We ran HISS on a Si vacancy defect near the (111) Si/SiO₂ interface (1.9 Å into the Si from interface 1, at a site bonded to 4 Si) (remark: one site in one model; one charge is only metastable; the same calculation in HSE06 missed its lab check) and found that its E_t − E_v (+2/+1), Si is -0.02 eV.